{"formula": "In on Si's site with added H near the interface of Si4O5N2 on Si(001)", "case": "3.4 Å into the Si from interface 1", "xc": "HISS", "remark": "one site in one model; not checked against measurements", "detachment energy of hydrogen as a free atom, with the charge state staying at 0 [eV]": 2.75, "energy gained on binding a free hydrogen atom when the Fermi level lies at the valence band maximum of silicon [eV]": 2.75, "binding energy referenced to a single H atom in vacuum (Fermi level midway between the Si VBM and CBM, positive for exothermic binding) [eV]": 2.28, "hydrogen binding energy referenced to the free atom for a Fermi level at the silicon conduction band edge (positive when bound) [eV]": 1.57}